Calculated properties

Within r²SCAN+rVV10, initially bare β-Si3N4(10-10), after adsorbing 6.8 HBr per nm² (1.32 nm² cell) (remark: a rebuilt layer, which a real surface needn't reach) is found to have a vacuum potential energy step change from the unmodified surface, relative to the deep-slab potential of -0.46 eV.
Within rev-vdW-DF2, an ordered monolayer of the thiol C11H25NS (R-SH → RS* + ½ H2, R = 11-aminoundecyl) on bare Al(111) (4.15 molecules per nm², 2 per cell) (remark: not checked against measurements) is found to have a surface work function prior to functionalisation of 4.23 eV.
Within r2SCAN meta-GGA, C substituting for Si at the Σ5 (210)[001] symmetric tilt grain boundary in diamond-cubic Si (substituting for Si on the boundary plane, charge 0, one solute atom per 0.99 nm²) (remark: not checked against measurements) is found to have a segregation energy from substitutional solution in bulk silicon (negative when the solute is bound) of 0.06 eV.
Within DFT (PBEsol), a H adatom on Rh(110) is found to have a nearest Rh neighbor distance at the minimum-energy binding site of 1.83 Å, a height h at the preferred adsorption site, above the top atom of the clean surface of 0.54 Å, a Bader charge q in the most favorable site of -0.14 e and a Hirshfeld spin moment (absolute value) of the adsorbed atom at its global-minimum adsorption site of 0.00 μB.
Within RPBE on r²SCAN geometries, Co migration by the vacancy mechanism in RhSi (space group Pnma) (on Si's site, paired with a vacancy of Si, axes b < a < c) (remark: not checked against measurements) is found to have a solute–vacancy binding energy (positive = attractive) of 0.16 eV.
the gas-phase dissociative electron attachment e⁻ + AsMe2(NHtBu) → AsMe(NHtBu) + CH3⁻ was studied in CCSD(T)//ωB97X-D3(BJ) (remark: not checked against measurements), where its 0 K thermochemical limit for the reaction equals 2.56 eV.
the third transition state (TS3) in the mechanism by which H3PO4 breaks the Y–O bond of YF2(H2O)-OY(OH)2(H2O) (a cluster representing Y2O3) in water (3 further explicit waters, etchant at 1 mol/L, a path on which the metal first binds the new group; at this point: Y-O breaks) was studied in B3LYP-D4/C-PCM, where its yttrium–oxygen separation along the bond to the leaving group equals 3.129 Å and its imaginary-mode frequency νi (magnitude) equals 89 1/cm.
Al(CH3)3 adsorbed at Ru(10-15) with 2.4 nm⁻² of pre-adsorbed Me-amd (1.69 nm² cell, Me-amd: N,N'-dimethylacetamidinate) was studied in rev-vdW-DF2 (remark: this method missed its lab check on clean surfaces; an adsorbed state may be short-lived; it may split as it lands), where its Ead (negative = bound) equals -2.05 eV.